Bi1 Nb1 O6 Sn2, nanosheet, +1.6% biaxial strain in its plane by PBEsol → electron affinity 2.91 eV
Sb3 Sc1 Te6, nanosheet by HSE06 (remark: doubtful) → electron affinity 4.23 eV